Cs4Ca4SbPAs2 in I4mm by DFT-PBEsol => aggregate shear-wave velocity VS 1.662 km/s, θD from elastic constants 165.8 K
In3AlGa2P5Bi in Cm by DFT-PBEsol => aggregate shear-wave velocity VS 2.575 km/s, θD from elastic constants 294.7 K
triclinic Mo3WO12 (molybdenum tungsten oxide) in P1 by PET-OMat-S (machine-learned potential) => aggregate shear-wave velocity VS 2.483 km/s, θD from elastic constants 338.8 K
rhombohedral intermetallic MnNi2Zn4 in R-3m by DFT-PBEsol => aggregate shear-wave velocity VS 2.264 km/s, θD from elastic constants 324.5 K
Pd5PtAg2 in P2/m by PET-OMAD-S (machine-learned potential) => aggregate shear-wave velocity VS 1.954 km/s, θD from elastic constants 265.8 K
orthorhombic ScIn2N3 (scandium indium nitride) in Imm2 by DFT-PBEsol => aggregate shear-wave velocity VS 2.804 km/s, θD from elastic constants 380.2 K
orthorhombic Co2NiCu3Zn3Al3 in Cmm2 by SevenNet-0 (machine-learned potential) => aggregate shear-wave velocity VS 2.044 km/s, θD from elastic constants 295.9 K
Ba4H4At3Cl in I4mm by PET-MAD-S 1.6 (machine-learned potential) => aggregate shear-wave velocity VS 1.442 km/s, θD from elastic constants 152.2 K